DFT results

We ran r2SCAN with HSE06 band edges on W replacing Ta in monoclinic Ta$_2$O$_5$ (No. 8) (site 2a at 0.48 0 0.45) and found that its E(0/1+) - E$_{VBM}$ is 3.74 eV, its E$_{CBM}$ - E(0/1+) is 0.90 eV, its E(1-/0) - E$_{VBM}$ is 4.22 eV and its E$_{CBM}$ - E(1-/0) is 0.42 eV.
When the 197Au Mössbauer spectrum of Mn2Au3Al3 (P63/mcm) is calculated with r2SCAN, the nuclear quadrupole splitting of Au is 2.40 mm/s, the EFG V$_{zz}$ (Au) is 21.6 ×10²¹ V/m² and the Au quadrupolar asymmetry parameter η$_Q$ is 0.55.
When orthorhombic FeNiPd$_{14}$ (No. 38) is calculated with r2SCAN+SOC, the magnetocrystalline anisotropy constant is 0.44 MJ/m³, the magnetic anisotropy energy (MAE) is 0.32 meV per magnetic atom, the anisotropy field is 2.4 T, the magnetic hardness parameter κ is 1.61 and the theoretical maximum energy product is 42 kJ/m³.
We ran r2SCAN on tetragonal Hf$_3$Mn$_2$Rh (No. 123) and found that its energy width of the spin-wave spectrum is 433 meV, its quadratic spin-wave dispersion coefficient is 1150 meV Å² and its exchange stiffness coefficient is 3.3 pJ/m.